SiO2(101) (α-cristobalite, 4.9 single silanols/nm²), reaction O-GeF3* + H2O → O-GeF2(OH)* + HF (co-reactant's ligand exchange; following O-H* + GeF4 → O-GeF3* + HF; the grafted Ge is bonded to one O of the surface), in-plane supercell area of 1.63 nm² | r²SCAN+rVV10 | Ge-O distance at the transition state (a bond that the reaction forms): 1.80 Å | H-O distance at the transition state (a bond that the reaction forms): 1.09 Å | H-F distance at the transition state (a bond that the reaction forms): 1.21 Å | O-H distance at the transition state (a bond that the reaction breaks, shorter of two): 1.15 Å | O-H distance at the transition state (a bond that the reaction breaks, longer of two): 1.35 Å | Ge-F distance at the transition state (a bond that the reaction breaks): 2.07 Å